Simulation summary

Crystal; System; Theory; Remark; E^f (q = 0) [eV]
(N2)_i in a-InGaZnO4; at a site beside a void where it rests at charge 0 as an N2 molecule, with N bonded to Zn at 2.20 Å, and N bonded to In at 2.60 Å, Fermi level at the conduction band minimum, against N2 gas; HSE06 (relaxed in HSE06); "a learned potential made the glass; not checked against measurements; without dispersion; one site in one model"; 1.84